DFT results

formula & space group & method & cell volume per atom [Å3/atom] \\
\hline
PdCu$_5$ & Cmmm & MEAM (force field) & 11.9 \\
Mn2Zr2CGe2 & I4/mmm & MACE-MPA-0 (machine-learned potential) & 14.7 \\
Sc5RuAl4 & P4/mmm & DFT (r2SCAN) & 18.6 \\
Y2VAsO8 & I-4m2 & mBEEF & 13.4 \\
MgYAl & P$\bar{6}$2m & PET-OMAD-S (machine-learned potential) & 23.1 \\
Ta$_2$NbC$_3$ & P$\bar{3}$m1 & PET-OMAD-S (machine-learned potential) & 11.0 \\
CsRb$_2$CrF$_6$ & Fm$\bar{3}$m & DFT (r2SCAN) & 20.2 \\
ordered Mg$_{0.5}$Cd$_{0.5}$S$_{0.5}$Se$_{0.5}$ & Pmc2$_1$ & DFT (PBEsol) & 25.3 \\
Ba3Sr4 & I4/mmm & DFT (PBEsol) & 54.2 \\
TiTcCoSn & F-43m & MACE-MPA-0 (machine-learned potential) & 14.9 \\
RbZnP & P6$_3$/mmc & DFT (PBEsol) & 25.5 \\
LaScPtNiZn4 & Amm2 & DFT (r2SCAN) & 17.8 \\